Computed values

crystal	symmetry	method	shear modulus [GPa]	Young's modulus [GPa]
Y2Ti3Mo5O24	P1	r2SCAN+rVV10	40.1	99